* galena (PbS) (space group Fm-3m), Ge_{S} defect: r2SCAN+rVV10 with HSE06 band edges (remark: a lower state may be missing; such peaks were too low in GaN; this method missed its lab check on levels) PL band maximum ħω_max for radiative capture of a CBM electron in charge state -1 0.44 eV
* amorphous SiO2 with 4.1 OH per nm², V atom (in C3H7O2V; bonded to 2 O, and to 2 O of the surface) of the adsorbed product of the step O-H* + O-VO(OiPr)2* → (O)2VO(OiPr)* + iPrOH (earlier: VO(OiPr)3 binds at O-H and loses OiPr as iPrOH), coverage 0.69 per nm²: r2SCAN+rVV10 (remark: one small patch, and a learned potential made the glass; the surface is metastable, as it has a lower form; the product may have lower forms) V-O bond length (min) 1.57 Å, length of the longest vanadium–oxygen bond 1.75 Å, minimum adsorbate–substrate bond length d(V–O) 1.77 Å, longest V–O bond length to the surface 1.82 Å, vertical offset Δz from the highest non-H atom of the pre-adsorption surface 0.6 Å
* CNH2(a) → NH2(a) + C(a), NiAl(100), Al termination: harmonic transition-state theory on rev-vdW-DF2 (remark: this method missed its lab check on barriers) log10 of the forward rate constant in s⁻¹ at 200 °C 8.9, log10 of the forward rate constant in s⁻¹ at 300 °C 9.7, log10 of the forward rate constant in s⁻¹ at 400 °C 10.3, base-10 logarithm of the per-site reverse rate constant in s⁻¹ at 300 °C and unit coverages -8.8
* amorphous InGaZnO_x (In/Ga/Zn molar ratio 1/1/2), O atom (bonded to 1 In, 1 Ga and 2 Zn at 1.86 to 2.14 Å), defect-free, melt-quenched sample 7: LAK on r2SCAN geometries (remark: such values missed their lab check; a learned potential made the glass) electric quadrupole coupling constant C_Q of the O-17 nucleus -3.76 MHz
* bixbyite In2O3 (space group Ia-3), Ti on In's site next to interstitial O, charge -1, C1 symmetry, local vibrational mode: the highest of 4: DFT (r2SCAN) fractional contribution of the defect's oxygen atom to the kinetic energy of the mode 0.58, fraction of the mode's kinetic energy on one O atom 2.44 Å from the defect O atom 0.17, fraction of the mode's kinetic energy on a Ti atom 1.79 Å from the defect's O atom 0.08, fraction of the mode's kinetic energy on one O atom 2.48 Å from the defect O atom 0.08, fraction of the mode's kinetic energy on one O atom 2.62 Å from the defect O atom 0.03, fraction of the mode's kinetic energy on one O atom 2.38 Å from the defect O atom 0.02
* amorphous InGaZnO_x (In/Ga/Zn molar ratio 3/1/1), O atom (bonded to 2 In, 1 Ga and 1 Zn at 2.00 to 2.29 Å), defect-free, melt-quenched sample 8: LAK on r2SCAN geometries (remark: such values missed their lab check; a learned potential made the glass) electric quadrupole coupling constant C_Q of the O-17 nucleus 2.36 MHz
* second transition state in the aqueous cleavage of the Si-H bond of SiH(SiH3)(OH)-H (a cluster model of silicon) by HF, 3 further explicit waters, etchant at 1 mol/L, associative path; at this point: Si-H breaks and H transfer: ωB97M-V/SMD//B3LYP-D4 Wiberg index of the scissile Si–H bond to the leaving group 0.37, IAO charge on the central Si atom 1.15 e, IAO partial charge of the leaving hydrogen atom -0.28 e
* c-Si, Zn_{Si}-Se_{Si}, spin-1/2 center with charge +1, near-Cs symmetry: PBEsol on HSE06 geometries (remark: probably depends on the cell's size) total spin population on the Se atoms 0.01 electrons, total spin population on the Si atoms 0.92 electrons, total spin population on the Zn atoms 0.07 electrons
* the second intermediate in the aqueous cleavage of the Si-N bond of Si(OPO(OH)2)(OH)2-NHSiH3 (a cluster model of nitride in phosphoric acid) by HF with H3PO4, 3 further explicit waters, etchant at 1 mol/L, its parts already together, associative path; at this point: adduct: B3LYP-D4/C-PCM r(Si–N_leaving) 1.976 Å, length of the new Si-F bond 1.688 Å, new bond–leaving group bond angle 89 deg
* baddeleyite-type HfO2, Ti_{Hf}-Si_{Hf}, q = +1, S = 1/2, approximately C1 symmetry: hybrid DFT (HSE06) (remark: a lower, rearranged state exists) total spin population on the Hf atoms -0.02 electrons, total spin population on the O atoms 1.03 electrons, total spin population on the Si atoms -0.01 electrons, total spin population on the Ti atoms 0.00 electrons
* tetragonal Hf1 O4 Si1 (space group I4_1/amd), Sn_{Hf} defect, charge -1, spin 1/2, about D2d symmetry, nucleus: Si with 4 O at 1.61 to 1.63 Å, 3.65 Å from the atom with the most spin, mean of 4 alike: PBEsol on HSE06 geometries (remark: this charge is never the stable one) Voronoi spin population of the atom 0.006 electrons
* HfZrO4 (space group Pc), C on O's site next to F on O's site, polar orthorhombic phase, Hf and Zr in alternate (001) planes, charge -2, spin 1/2, on the O site with 1 Hf and 2 Zr at a mean 2.11 Å and the O site with 2 Hf and 2 Zr at a mean 2.19 Å, about C1 symmetry, nucleus: Zr with 6 O at 2.11 to 2.43 Å and 1 F at 2.14 Å, with the most spin: r2SCAN on HSE06 geometries (remark: hardly checked against measurements for such a metal; much of the isotropic part may be the PAW potential's error; the isotropic part is numerically unsure by about 3 MHz; the orbital term is left out, and may be large; the isotropic part lacks core polarization; in a test radical the isotropic part was over 25% off the all-electron value) ⁹¹Zr isotropic hyperfine coupling constant 67.0 MHz
* a single Mn adatom on W(110) under 3% of biaxial compression: r2SCAN+rVV10 (remark: this method missed its lab check on metal adatoms) energy of adsorption from the free atom (negative for stable adsorption) -3.464 eV
* Pd(100) with subsurface interstitial P, P: 1.6 at./nm², strongest-binding site ≤ 2.15 Å deep: rev-vdW-DF2 (remark: a host atom moved far off its site; metastable, as a structure with a displaced host atom lies lower) max. host atom displacement 1.28 Å, elastic energy of the host crystal 1.62 eV
* hexagonal Al1 C1 Ti2 (space group P6_3/mmc), Fe diffusing by the vacancy mechanism, substitutional on the Al site, paired with V_Al: PBEsol on r2SCAN geometries (remark: the same calculation in r2SCAN missed its lab check) Q at fixed vacancy concentration 0.73 eV
* W(NtBu)2(NMe2)2 adsorbed on Ge(100)-(2×1), with one H on each dimer atom, intact molecule, surface coverage 0.39 nm^-2: r2SCAN+rVV10 total Bader charge summed over the adsorbate atoms, net of nuclear charge -0.03 e, vacuum energy level shift on adsorption -0.06 eV
* Li/Sc co-substituted wurtzite ZnO with cation-site fractions of 16.7% Li and 16.7% Sc, fully relaxed, one Zn32Li8Sc8O48 SQS, uniform switching through the layered hexagonal (P6_3/mmc) structure: DFT (r2SCAN) (remark: the same calculation in r2SCAN+rVV10 missed its lab check; real films switch at far lower fields) intrinsic coercive field from the maximum slope of the switching path, forward 6.1 MV/cm, theoretical intrinsic coercivity from the steepest slope of the polarization-reversal path, backward 4.9 MV/cm
* gas-phase protolysis Nb(N(CH3)2)5 + H2O2 → Nb(N(CH3)2)4(OOH) + HN(CH3)2: PBE0-D3(BJ)//ωB97X-D3(BJ) (remark: the same calculation in ωB97M-V missed its lab check on transition metals' reaction enthalpies) ΔH_r(T = 298 K) -69.2 kJ mol⁻¹
* α-Al2O3(0001) hydroxylated to 15.3 bridging OH/nm², reaction O-H* + AlH3(NMe3) → O-AlH2(NMe3)* + H2 (first ligand exchange), A_cell = 1.37 nm²: HSE06-D3(BJ)//r2SCAN+rVV10 (remark: r2SCAN+rVV10 missed its lab check on barriers; a higher saddle may lie on the way) activation energy from the adsorbed state 0.77 eV, relative energy of the TS (separated reactants = 0) -0.48 eV, ΔE‡_rev (adsorbed products → TS) 1.20 eV
* P42/nmc tetragonal ZrO2, Lu on 6.25% of cation sites, compensating O vacancies on 1.56% of O sites, on a (111) polar-phase template at 0% epitaxial strain, in its own energetically favored orientation, one Zr30Lu2O63 quasirandom configuration: DFT (PBEsol) (remark: the same calculation in r2SCAN+rVV10 missed its lab check) total energy relative to the ferroelectric orthorhombic (Pca2_1) film 4.9 meV per formula unit
* Zn in the fcc-Cu Σ9(111)/(-1-15)[1-10] asymmetric tilt GB, one segregated atom for every 1.00 nm² of boundary: RPBE (remark: the same calculation in r2SCAN missed its lab check) solute segregation energy to the lowest-energy site from a substitutional site in bulk Cu (negative if bound) -0.11 eV
* 4H-SiC (space group P6_3mc), Ga_{Si}-Be_{Si}, 4H polytype, charge -1, on the Si site with 4 C at 1.89 to 1.90 Å, atom: C with 2 Si at 1.83 Å, 1 Be at 1.84 Å and 1 Ga at 2.06 Å, 1.8 Å from the defect: PBEsol ΔSCF on r2SCAN geometries (remark: such values missed their lab check; the ground state's spin is unsure; less sure, as charge may have moved towards the hole) C 1s core-level shift relative to the same site in the perfect crystal -1.17 eV, C 1s core-level shift with respect to the site-averaged pristine bulk value -1.15 eV
* gaseous SnMeF3, name: trifluoro(methyl)tin: binary-encounter-Bethe (BEB) theory on G0W0 levels//ωB97X-D3(BJ) (remark: not checked against measurements) electron energy E_max at peak ionization cross section 97 eV
* pristine Ru(0001), ordered monolayer of the alcohol C10H5F17O (R-OH → RO* + ½ H2, R = 1H,1H,2H,2H-perfluorodecyl): BEEF-vdW on rev-vdW-DF2 geometries (remark: not checked against measurements; a small difference, which magnifies errors) energy change per molecule added on taking the packing density from 2.27 to 2.65 per nm² (negative if energy is released) -2.7 eV, energy change per molecule added on taking the packing density from 2.65 to 3.17 per nm² (negative if energy is released) -0.7 eV